Ta (space group #229), in shear on (112) along [11-1], other stresses relaxed | RPBE (remark: the structure may change to another form before the highest stress) | shear force per unit deformed area at 28% shear strain: 11.2 GPa | shear force per unit deformed area at 31.5% shear strain: 12.1 GPa | shear force per unit deformed area at 35% shear strain: 12.8 GPa | shear force per unit deformed area at 38.5% shear strain: 13.2 GPa | shear force per unit deformed area at 42% shear strain: 13.3 GPa | shear force per unit deformed area at 45.5% shear strain: 12.9 GPa
NiCl₂(101̄4) facet, ligand transfer Cl* + Zn(C2H5)2 → C2H5* + ZnCl(C2H5), which hands C2H5 to a top Ni atom (originally bonded to 5 Cl), 1.44 nm² cell | HSE06-D3(BJ)//r²SCAN+rVV10 (remark: not checked against measurements; its electronic state is in doubt) | energy of reaction between the separated reactants and the separated products: 1.36 eV | energy change from the separated reactants to the products as adsorbed, desorption not included: 0.44 eV | E_des of the gaseous product: 0.91 eV
gaseous TiF2(NH2), name: amidodifluorotitanium | PBE0-D3(BJ)//ωB97X-D3(BJ) (remark: not checked against measurements) | IE_v: 8.41 eV | adiabatic ionization energy (AIE): 8.12 eV | vertical EA: 0.24 eV
bare (0001)-oriented ruthenium surface, surface Ru atom (bonded to 9 Ru, and to O of the adsorbate; 0.1 Å above the adsorbate-free surface's top heavy atom; one of 2 alike) beside intact adsorbed MoO2Cl2, coverage 0.99 per nm² | PBEsol ΔSCF on r²SCAN+rVV10 geometries (remark: its lab check passed, but had no case like this; partly dissociated, with a bond stretched by over 18%; at best metastable, as a reacted form is lower) | Ru 3d5/2 binding energy (referenced to the Fermi level, calibrated to one measured line): 279.93 eV | binding energy offset of the ruthenium 3d5/2 photoemission peak from the substrate's own peak: -0.06 eV
aqueous SiH₃-Br + HF₂⁻ reaction (Si-Br bond broken), 3 further explicit waters, etchant at 1 mol/L, associative path | ωB97M-V/SMD//B3LYP-D4 (remark: this method missed its lab check; no saddle was found, so a constrained structure stands in for it) | electronic energy of the first transition state (Si-F bond formation) relative to the separated reactants: -17.6 kJ mol⁻¹ | ΔE(TS2, Si–Br cleavage) relative to separated reactants: -62.3 kJ mol⁻¹
combined attack of HF(aq) and H₃O⁺(aq) that cleaves the Si–N bond in silicon nitride modeled as the cluster Si(NH₂)₃-NHSi(NH₂)₃, 3 further explicit waters, etchant at 1 mol/L, its parts already together, associative path | PBE0-D3(BJ)/SMD//B3LYP-D4 (remark: this method missed its lab check) | relative Gibbs energy of intermediate 3 (adduct, 25 °C, separated reactants = 0): -102.4 kJ mol⁻¹ | G(TS4) − G(separated reactants) for H transfer at 25 °C: -102.5 kJ mol⁻¹ | ΔG of adduct intermediate IM4 with respect to the separate reactants at 25 °C: -125.5 kJ mol⁻¹ | G_rel (TS5, H transfer, 25 °C, zero at separated reactants): -124.5 kJ mol⁻¹ | Gibbs free energy at 25 °C of adduct intermediate Int5 referenced to the infinitely separated reactants: -164.1 kJ mol⁻¹ | Gibbs free energy of intermediate 6 (adduct) relative to the separated reactants at 25 °C: -129.9 kJ mol⁻¹
non-crystalline InGaZnO₄ formed by cooling at 3 kelvin per picosecond, O atom (bonded to 2 Ga and 1 Zn; 3.95 Å from the defect) at interstitial H (charge -1; as a hydroxyl; nearest metals Zn at 2.4 Å, Ga at 2.5 Å, In at 2.6 Å, In at 2.7 Å and Zn at 3.0 Å) | HSE06 on r²SCAN geometries (remark: such values missed their lab check; a learned potential made the glass; it may ionize in a larger cell; metals trap two of the electrons, and in HSE06 such forms are almost never as stable as charge +1; includes a lasting rearrangement of the glass) | ¹⁷O QCC (C_Q): 4.99 MHz
OZn (space group #186), perfect a-type screw dislocation in the basal plane, Burgers vector 1/3⟨11-20⟩, line along ⟨11-20⟩, core structure: shuffle set, in the middle of a six-membered ring, dipole array with cores 16 Å apart | HSE06 on r²SCAN geometries (remark: this method missed its lab check) | E_HOMO − E_VBM(bulk), with bulk E_g = 2.54 eV: 0.02 eV | E_LUMO − E_VBM(bulk) (bulk E_g = 2.54 eV): 2.46 eV
gas-phase reaction InCl3(OMe2) → InCl3 + Me2O | PBE0-D3(BJ) | reactant In-O distance to the leaving group: 2.258 Å | total bond order to the leaving ligand (Wiberg-Mayer analysis): 0.29 | relaxed force constant of the breaking bond: 84 N/m | q_Bader(leaving ligand) in the reactant: 0.07 e | electronic dissociation energy to unrelaxed fragments: 113 kJ mol⁻¹
wurtzite-structure AlN with 16.7% of its cation sites occupied by La, (0001) film at -1% biaxial strain, one quasi-random Al40La8N48 cell | DFT (r2SCAN) (remark: not checked against measurements) | lattice parameter a: 3.218 Å | c-axis lattice parameter: 5.235 Å
O⁻ production by DEA to gas-phase BOF₂ with BF₂ as the neutral fragment | B2GP-PLYP-D3(BJ)//ωB97X-D3(BJ) (remark: not checked against measurements) | 0 K thermochemical threshold energy: 4.23 eV
the gas-phase reaction ZnMe(hmds) → ZnMe + hmds, hmds: bis(trimethylsilyl)amido | ωB97M(2)//PBE0-D3(BJ) (remark: not checked against measurements) | bond dissociation enthalpy at 298 K: 408.2 kJ mol⁻¹
H interstitial in 2:1:2 (In:Ga:Zn) amorphous In-Ga-Zn oxide, 161-atom sample no. 3 | DFT (r2SCAN) (remark: a learned potential made the glass; not checked against measurements) | mean O-site energy relative to the most stable form identified, over all O sites, +1 charge state: 0.75 eV | standard deviation of the energy distribution over all O sites, +1 charge state: 0.38 eV
gas-phase reaction RuCp2 + NH3 → RuCp(NH2) + CpH | ωB97M-V//PBE0-D3(BJ) (remark: not checked against measurements; the saddle lies below the separated products; the barrier from the reactants' complex may be much higher) | enthalpy of activation, ΔH‡, at T = 298 K for a single step, with separated reactants as the zero of enthalpy: 244.1 kJ mol⁻¹ | apparent Gibbs free energy barrier of the single step at 298 K and 1 bar, relative to infinitely separated reactants: 282 kJ mol⁻¹ | apparent Gibbs free energy barrier of the single step at 500 K and 1 bar, relative to infinitely separated reactants: 308 kJ mol⁻¹ | apparent Gibbs free energy barrier of the single step at 700 K and 1 bar, relative to infinitely separated reactants: 334 kJ mol⁻¹
individual Sb atom on a free-standing 1H-WS₂ monolayer in which O occupies one S site of the upper S plane | r²SCAN+rVV10 (remark: not checked against measurements; assumes that the spin changes freely) | through-sheet diffusion barrier from above, starting at the landing site: 7.34 eV | permeation barrier through the sheet from the lower side, relative to the adsorption site where the atom lands: 7.23 eV
amorphous Si3N4 with 4.3 NH2 and 4.3 NH per nm², reaction [C2H3O2]* + MoF6 → F* + [C2H3O2]MoF5 at a full inhibitor layer of acetic acid (bound by AcOH + NH2* → C2H3O2* + NH3; 4.3 per nm²), less one molecule per cell,, 1.16 nm² cell | optB88-vdW//r²SCAN+rVV10 (remark: not checked against measurements; its edge-sharing tetrahedra may be unusually reactive; one patch of a glass that a learned potential made; the by-product is still bonded; the slab has a lower form) | ΔE (separated reactants → intermediate with by-product still attached): 0.13 eV
amorphous In₂O₃, O atom (bonded to 3 In at 2.07 to 2.13 Å) (the lower in coupling of 2 such), defect-free, quenched sample 2 | DFT (r2SCAN) (remark: such values missed their lab check; a learned potential made the glass) | ¹⁷O QCC (C_Q): 4.73 MHz | η (EFG): 0.20
an adlayer of CH on Ni(111), 0.85 nm² cell | r²SCAN+rVV10//rev-vdW-DF2 (remark: not checked against measurements) | average formation energy per adsorbate at a coverage of 1.2 nm⁻², relative to gas-phase CH₄ and H₂: 1.22 eV | average formation energy per adsorbate at a coverage of 7.1 nm⁻², relative to gas-phase CH₄ and H₂: 1.21 eV | average formation energy per adsorbate at a coverage of 9.4 nm⁻², relative to gas-phase CH₄ and H₂: 1.25 eV | average formation energy per adsorbate at a coverage of 10.6 nm⁻², relative to gas-phase CH₄ and H₂: 1.36 eV | average formation energy per adsorbate at a coverage of 11.8 nm⁻², relative to gas-phase CH₄ and H₂: 1.44 eV | average formation energy per adsorbate at a coverage of 14.2 nm⁻², relative to gas-phase CH₄ and H₂: 1.59 eV
Ir (space group #225), C-O pair, with C interstitial and O substituting off-center for Ir,, 108-site supercell, 5.16 Å apart, sharing no host neighbours, C beside 6 Ir, O beside 3 Ir | PBEsol on rescaled r²SCAN geometries (remark: not checked against measurements; may include binding to the vacancy beside O; the interaction reaches far, so further shells and periodic images may matter) | binding energy (positive for attraction): 0.100 eV
aqueous Hf–N bond cleavage by H₂O₂ (O–O bond intact) in the Hf(OH)₃-NHHf(OH)₃ cluster model of an oxidized hafnium nitride surface, 3 further explicit waters, etchant at 1 mol/L, a path on which the metal first binds the new group | LC-ωPBE-D3(BJ)/SMD//B3LYP-D4 (remark: this method missed its lab check; in ωB97M-V/SMD it lies below a neighboring minimum, so is no barrier from that side; includes the metal's uptake of water; the metal may hold too few waters; forms with a further bridge, which can be much lower, were left out) | ΔG(separated reactants → TS2) for Hf–O bond formation with transfer of H at 25 °C: -174.3 kJ mol⁻¹
AsNb (space group #109), isolated [110] nanowire with a diameter of 0.43 nm, made, 4 atoms per repeat, as Nb2As2 | RPBE on rescaled r²SCAN geometries | g(E_F), electronic density of states per atom at the Fermi level: 0.428 states/(eV atom)
an isolated pair of neutral V and Se atoms, lowest electronic state found, relative to the separate atoms | scalar-relativistic PBE0 (remark: not checked against measurements) | interaction energy at a separation of 2 Å: -3.340 eV
polar orthorhombic (Pca21) HfO2 with Mg on 3.12% of the cation sites and compensating vacancies on 1.56% of the O sites, (111) film at +2% biaxial strain, one quasi-random Hf31MgO63 cell, uniform polarization reversal through the tetragonal structure | DFT-LDA (remark: the same calculation in r2SCAN+rVV10 missed its lab check; the tetragonal structure is distorted; real films switch at far lower fields) | E_c,int from the path's maximum slope, forward direction: 13.3 MV/cm | intrinsic coercive field from the maximum slope of the switching path, backward: 11.0 MV/cm
bare (111)-oriented rhodium surface, O atom (bonded to C) of intact adsorbed COS, coverage 1.01 per nm² | r²SCAN on r²SCAN+rVV10 geometries (remark: at best metastable, as a reacted form is lower) | Bader charge on O in the ground state: -1.08 e | q_Bader(O) with the core hole (hole charge included): -0.71 e | number of electrons gained by the adsorbate on core-hole formation from Bader analysis, which overestimates the charge transfer: 0.81